{"compound": "amorphous SiO2 with 4.1 OH per 100 Å² of surface", "system": "tris(methylcyclopentadienyl)yttrium adsorbed on a full inhibitor layer of (dimethylamino)trimethylsilane (bound by SiMe3(NMe2) + H* → SiC3H9* + C2H7N; 2.8 per nm²), less one molecule per cell,, 1.45 nm² cell", "method": "ωB97M-V//r²SCAN+rVV10", "remark": "not checked against measurements; one patch of a glass that a learned potential made; the slab has a lower form", "molecular adsorption energy (negative if bound) [eV]": -1.08}
{"compound": "bare TiN(100)", "system": "reaction MoO2(acac)2 → C10H13MoO6* + H* (by C-H scission, on the surface's metal atoms; MoO2(acac)2 = bis(acetylacetonato)dioxomolybdenum) at a full inhibitor layer of aniline (bound by aniline → C6H6N* + ½ H2; 4.5 per nm²), 1.78 nm² cell", "method": "r²SCAN+rVV10", "remark": "not checked against measurements; from a constrained structure, not a true saddle; its electronic state is in doubt", "transition-state energy (relative to the separated reactants) [eV]": 2.94, "activation barrier (from the adsorbed state) [eV]": 3.63, "shift of the transition-state energy by the inhibitor (inhibited less uninhibited surface, each at its best site) [eV]": 7.27}